First-principles data

Q: What does LAK on r2SCAN geometries give for an O atom (of a hydroxyl; neighbours Zn at 1.94 Å (which has 4 O), In at 2.06 Å (5 O); H at 0.987 Å; 0.99 Å from the defect) at interstitial H (charge +1; as a hydroxyl; nearest metals Zn at 2.5 Å, In at 2.7 Å, Zn at 2.7 Å, In at 2.8 Å and In at 3.5 Å) in amorphous mixed oxide of indium, gallium and zinc in the atomic proportions 2:1:2 (remark: such values missed their lab check; a learned potential made the glass; includes a lasting rearrangement of the glass)?
A: The quadrupole coupling C_Q of ¹⁷O is 6.53 MHz and the field-gradient asymmetry η is 0.73.

Q: What does transition-state theory with Eckart tunneling on r2SCAN-D4//ωB97X-D3(BJ) give for the addition reaction VOCl$_3$ + SiH$_2$Cl$_2$ → V(SiH$_2$ClO)Cl$_4$ in the gas phase (remark: not checked against measurements; may be far slower at low pressure)?
A: The log10 of the rate constant in cm³ molecule⁻¹ s⁻¹ (100 °C, high-pressure limit) is -29.3, the log10 of the rate constant in cm³ molecule⁻¹ s⁻¹ (200 °C, high-pressure limit) is -26.2, the log10 of the rate constant in cm³ molecule⁻¹ s⁻¹ (300 °C, high-pressure limit) is -24.2 and the log10 of the rate constant in cm³ molecule⁻¹ s⁻¹ (400 °C, high-pressure limit) is -22.8.

Q: What does HSE06 ΔSCF on HSE06+D3(BJ) geometries give for a Hf atom (bonded to 5 O at 1.90 to 2.12 Å; 2.2 Å from the defect's centre; 5.2 Å into the amorphous HfO2 from the interface) at an O vacancy (charge +2; 3.1 Å into the amorphous HfO2 from the interface) in a stack of HfO$_2$ (amorphous) on MoS$_2$ (monolayer) (remark: atoms' shifts narrowly missed their lab check; one small model of the interface; the frozen core made Hf's shifts 21% too large in test molecules)?
A: The core-level Hf 4f binding-energy shift (relative to the same atom without the defect) is 0.85 eV.

Q: What does r2SCAN molecular dynamics give for one impact of a neutral 50 eV Ar atom on bare Mo(110) (incident along the normal, aimed at a point 0.1 Å from the middle of the widest gap between the top atoms, on a line that passes 1.56 Å from Mo at the top and 1.72 Å from Mo at the top, slab at 0 K, depths below the host's highest atom, negative above it) (remark: one trajectory, not a mean)?
A: The kinetic energy of the projectile (at 209 fs) is 3.06 eV.

Q: What does TASK give for a vacant Al site close to the coherent, pseudomorphic Al$_{0.5}$Ga$_{0.5}$N/GaN(0001) interface (1.6 Å into Al$_{0.5}$Ga$_{0.5}$N from interface 1, Ga-face (0001) GaN against Al$_{0.5}$Ga$_{0.5}$N, site bonded to 4 N) (remark: one site in one model; the defect moves or rebonds away from this site; the same calculation in HSE06 missed its lab check)?
A: The transition level above valence band of GaN (+3/0) is 0.15 eV.

Task: estimate the RPBE on rescaled r2SCAN geometries result for the V_B–C complex in hexagonal tantalum boride (TaB$_2$) in P6/mmm (C coordinated by 3 B, vacancy formation energy included, C from CH$_4$ releasing H$_2$, removed B referenced to elemental B) (remark: not checked against measurements; the real crystal is probably full of vacancies, unlike this ideal one).
Answer: solution energy (without zero-point energy) 4.12 eV and solution energy (with zero-point energy from r2SCAN) 3.57 eV

Q: What does rev-vdW-DF2 give for the band of the antisymmetric Ge-H stretch of GeH2 bonded to two Ge (one mode per cell) at the reacting site after the step Ge2H6(g) → Ge2H5* + H* (at neighbouring atoms of two dimers in one row (bare Si and bare Ge)) on clean Si(001)-2×1 (2.4 nm² cell) (remark: not checked against measurements; the product may have lower forms)?
A: The infrared intensity (per cell, field normal to the surface) is 3.0 km/mol.

Q: What does HSE06 on r2SCAN geometries give for N interstitial at a threading edge dislocation in hexagonal gallium nitride (GaN) in P6$_3$mc (Burgers vector 1/3⟨11-20⟩, line along [0001], glide plane (1-100), core structure: 5/7 ring, one defect per 10.4 Å of line) (remark: not checked against measurements)?
A: The most stable charge state (at the core, Fermi level 51% of the way up the gap) is 1 e and the transition level above the bulk valence band (+1/0, at the core) is 1.93 eV.

Task: estimate the TASK on r2SCAN+rVV10 geometries result for the Pt(111)/w-AlN(0001)/Pt(111) capacitor in short circuit (8 cation planes thick, fcc Pt strained to fit the film, abrupt single-domain model, with 1/3 H added for each outermost cation at its top interface, polarized away from the top interface) (remark: not checked against measurements; an electrode reconstructed; an electrode reconstructed in the reference capacitor).
Answer: shift of the top interface's electron barrier from the stoichiometric interface's -0.15 eV

Q: What does harmonic transition-state theory on r2SCAN+rVV10//rev-vdW-DF2 give for the dissociation of adsorbed CH$_3$OH into adsorbed CH$_2$OH and H on the Ru(0001) surface precovered with 1.9 MeCp ligands per nm² (A = 1.59 nm²) (remark: the same calculation in rev-vdW-DF2 missed its lab check on clean surfaces' barriers)?
A: The log10 of the forward rate constant in s⁻¹ (200 °C) is 6.8, the log10 of the forward rate constant in s⁻¹ (300 °C) is 7.7, the log10 of the forward rate constant in s⁻¹ (400 °C) is 8.3 and the log10 of the backward rate constant in s⁻¹ (300 °C, per site at unit coverages) is 3.8.

Task: estimate the r²SCAN result for an O atom (bonded to 1 Ga and 3 Zn; 3.62 Å from the defect) at an O vacancy holding one H (charge +1; as H on metal; the missing O was bonded to 2 Ga and 1 Zn; nearest metals Zn at 1.9 Å, Ga at 2.0 Å, Ga at 3.1 Å, Zn at 3.3 Å and Zn at 3.5 Å) in a-Ga-Zn-O (cation ratio Ga:Zn = 1:1) (remark: such values missed their lab check; a learned potential made the glass).
Answer: quadrupole coupling C_Q of ¹⁷O 4.51 MHz and field-gradient asymmetry η 0.56

Q: What does HSE give for the Vac$_\text{Ga}$-Si$_\text{Ga}$ complex in cubic GaAs (charge 0, spin 1, about C1 symmetry, nucleus: As with 3 Ga at 2.45 to 2.46 Å, with the most spin) (remark: the ground state is unsure)?
A: The quadrupole coupling eQVzz/h of ⁷⁵As is 109 MHz, the field-gradient asymmetry η is 0.11, the net spin on the atom (in its Voronoi cell) is 0.562 electrons, the net s spin on the atom (in its PAW sphere) is 0.018 electrons and the net p spin on the atom (in its PAW sphere) is 0.277 electrons.

Task: estimate the HSE result for In on Pb's site in galena (PbS) in Fm-3m (remark: spin-orbit coupling matters here, and is left out; a charge may not be stable; this method missed its lab check).
Answer: transition level above valence band (+1/-1) 0.71 eV and transition level below conduction band (+1/-1) 0.09 eV

Q: What does r2SCAN on HSE06 geometries give for the P$_\text{Si}$-B$_\text{Si}$ complex in tetragonal HfSiO$_4$ in I4$_1$/amd (charge -1, spin 1/2, about C1 symmetry, nucleus: B with 4 O at 1.50 to 1.51 Å, part of the defect, 3.79 Å from the atom with the most spin) (remark: this charge is never the stable one)?
A: The quadrupole coupling eQVzz/h of ¹¹B is -0.25 MHz and the net spin on the atom (in its Voronoi cell) is 0.000 electrons.

Q: What does HSE give for interstitial C near the interface of SiO2 on 4H-SiC(1-100) (2.4 Å into the 4H-SiC from interface 1, bonded to 1 C + 2 Si at charge +2, bonded to 1 C + 3 Si at charge -2) (remark: one site in one model; its depth differs with its charge; this method missed its lab check; includes rebonding)?
A: The vertical level above valence band of 4H-SiC (charge -2 to -1) is 2.34 eV, the relaxation energy after the vertical transition (charge -2 to -1) is 0.55 eV and the mass-weighted displacement ΔQ between the charge states (-1/-2) is 5.8 amu^½ Å.

Task: estimate the r²SCAN result for P21/c Hf$_{0.5}$Zr$_{0.5}$O$_2$ co-doped with 3.12% Sc on the cation sublattice and 1.56% H on the anion sublattice (fully relaxed Zr$_{16}$Hf$_{15}$ScO$_{63}$H supercell, one special quasi-random structure) (remark: not checked against measurements).
Answer: shortest edge of the pseudocubic cell 5.137 Å, middle edge of the pseudocubic cell 5.196 Å and longest edge of the pseudocubic cell 5.313 Å

Task: estimate the HSE result for In_i near the a-Al$_2$O$_3$/a-InGa$_3$Zn$_2$O$_8$ interface (1.7 Å into amorphous InGa$_3$Zn$_2$O$_8$ from interface 1, bonded to 5 O at charge +3 and to 3 O + 1 Zn at charge +1) (remark: one site in one model).
Answer: net spin moment (charge state +3) 0.00 μB, length of the In atom's shortest bond, to O (charge state +3) 2.039 Å and intrinsic atomic orbital (IAO) charge of the In atom (charge state +3) 1.21 e

Q: What does r2SCAN molecular dynamics give for the recoil ejection of Cl from the surface of initially clean Cu(110) with 5.6 Cl atoms added per nm² (momentum imparted along the outward normal to the topmost atom, Cl, held to the surface by 2 Cl-Cu bonds, 0.72 nm² surface cell at 0 K) (remark: this method missed its lab check on differences between elements' cohesive energies; from the kinematics of one elastic head-on hit from behind, so not a sputtering threshold)?
A: The minimum He ion energy to give the threshold recoil is 10.7 eV, the minimum Ne ion energy to give the threshold recoil is 4.23 eV, the minimum Ar ion energy to give the threshold recoil is 3.93 eV, the minimum Kr ion energy to give the threshold recoil is 4.68 eV, the minimum Xe ion energy to give the threshold recoil is 5.84 eV and the minimum electron energy to give the threshold recoil is 59.7 keV.

Q: What does r²SCAN give for the point defect Na$_\text{Al}$ in alpha-Al$_2$O$_3$ (charge +1, C3 symmetry, atom: the defect's Na, with 6 O as neighbours) (remark: the ground state's spin is unsure; a nearby empty level may soften the modes too much)?
A: The single-atom (Einstein) wavenumber (stiffest axis, with all other atoms held) is 362 cm-1, the single-atom (Einstein) wavenumber (middle axis, with all other atoms held) is 361 cm-1 and the single-atom (Einstein) wavenumber (softest axis, with all other atoms held) is 280 cm-1.

Task: estimate the r²SCAN result for an O atom (bonded to 4 In; 3.95 Å from the defect) at an O vacancy holding one H (charge +1; as H on metal; the missing O was bonded to 3 In; nearest metals In at 1.9 Å, In at 2.0 Å, In at 2.1 Å, In at 3.6 Å and In at 3.7 Å) in a-In-Zn-O (cation ratio In:Zn = 5:1) (remark: such values missed their lab check; a learned potential made the glass; the sign means little, as η is near 1).
Answer: quadrupole coupling C_Q of ¹⁷O -2.02 MHz and field-gradient asymmetry η 0.95

Q: What does ωB97X-D3(BJ) give for the product complex of the gas-phase protolysis Rh(Me-amd)(CO)2 + CH3SH → Rh(CH3S)(CO)2 + HMe-amd (singlet; HMe-amd: N,N'-dimethylacetamidine, Me-amd: N,N'-dimethylacetamidinate)?
A: The H-N distance (bond that the reaction forms) is 1.01 Å and the H-N Mayer bond order (bond that the reaction forms) is 0.93.

Q: What does HSE give for Hf on Zr's site next to Nb on Zr's site in monoclinic ZrO2 in P21/c (charge -1, spin 1, about C1 symmetry, nucleus: O with 3 Zr at 2.14 to 2.22 Å and 1 Nb at 2.27 Å, 2.27 Å from the atom with the most spin)?
A: The isotropic ¹⁷O hyperfine coupling a is 1.72 MHz, the axial ¹⁷O hyperfine coupling b (A∥ = a + 2b) is 1.03 MHz, the quadrupole coupling eQVzz/h of ¹⁷O is -1.15 MHz, the field-gradient asymmetry η is 0.44, the net spin on the atom (in its Voronoi cell) is 0.045 electrons and the net s spin on the atom (in its PAW sphere) is -0.001 electrons.

Task: estimate the DD-PBE0 on HSE06 geometries result for the Hf$_\text{Si}$-C$_\text{Si}$ complex in β-Si$_3$N$_4$ in P6$_3$/m (charge -1, spin 1/2, about Cs symmetry, nucleus: N with 1 C at 1.46 Å and 2 Si at 1.74 to 1.78 Å, 1.46 Å from the atom with the most spin, mean of 2 alike).
Answer: isotropic ¹⁴N hyperfine coupling a 1.06 MHz, axial ¹⁴N hyperfine coupling b (A∥ = a + 2b) 2.99 MHz and net spin on the atom (in its Voronoi cell) 0.059 electrons

Q: What does DD-r2SCAN give for Bi on Y's site in cubic Y2O3 in Ia-3 (on the Y site with 6 O neighbours at a mean 2.28 Å, net spin 1 μB at charge -3 and 0 μB at charge -4) (remark: one charge is never the lowest (negative U); it has rearranged away from the named sites; the same atoms are lower as another defect; such barriers missed their lab check, and real ones can be far lower)?
A: The classical capture barrier from the configuration-coordinate curves (electron capture at charge -3) is 0.01 eV and the Marcus capture barrier (electron capture at charge -3) is 0.01 eV.